Simulation summary

zinc blende gallium antimonide (F-43m), Ni substitutional on Ga (Ni_Ga), M_tot = 2 μ_B at q = -1, M_tot = 1 μ_B at q = -2 by HISS (remark: such values missed their lab check) -> vertical emission energy if radiative (electron capture at charge -1) 0.31 eV, vertical photoionization energy (electron release from charge -2) 0.56 eV, vertical emission energy if radiative (hole capture at charge -2) 0.52 eV, vertical photoionization energy (hole release from charge -1) 0.77 eV
amorphous InGaZnO_x (In/Ga/Zn molar ratio 2/1/2), In atom (neighbours O at 2.03, 2.07, 2.08 and 2.13 Å; nearest metal In at 3.08 Å; 2.61 Å from the defect) at an O vacancy (charge +2; the missing O was bonded to 1 In and 3 Zn; nearest metals Zn at 1.9 Å, Zn at 2.4 Å, Zn at 2.4 Å, In at 2.6 Å and Zn at 3.1 Å) by LAK on r²SCAN geometries (remark: such values missed their lab check, which had only other elements; a learned potential made the glass) -> quadrupole coupling C_Q of ¹¹⁵In 389 MHz, field-gradient asymmetry η 0.46